Computed values

r2SCAN gives BiMg$_2$RhO$_6$ (space group No. 146) a valence-band separation E$_{v1}$ − E$_{v2}$ of 0.19 eV.
r2SCAN gives K$_2$NdP$_5$O$_{15}$ (space group No. 9) a valence-band separation E$_{v1}$ − E$_{v2}$ of 0.00 eV.
r2SCAN+rVV10 predicts that LiPbYCl$_6$ (space group No. 163) has a valence-band separation E$_{v1}$ − E$_{v2}$ of 0.44 eV.
r2SCAN gives CsBaSbF$_6$ (space group No. 143) a valence-band separation E$_{v1}$ − E$_{v2}$ of 1.77 eV.
r2SCAN+rVV10 gives BiSbSeBr (space group No. 166) a valence-band separation E$_{v1}$ − E$_{v2}$ of 0.00 eV.
r2SCAN+rVV10 predicts that C$_{12}$H$_{10}$O$_2$S$_2$ (space group No. 14) has a valence-band separation E$_{v1}$ − E$_{v2}$ of 0.00 eV.
r2SCAN predicts that LiNbSiO$_5$ (space group No. 15) has a valence-band separation E$_{v1}$ − E$_{v2}$ of 0.15 eV.
r2SCAN gives Tl$_2$AgNp$_3$O$_{12}$ (space group No. 166) a valence-band separation E$_{v1}$ − E$_{v2}$ of 0.39 eV.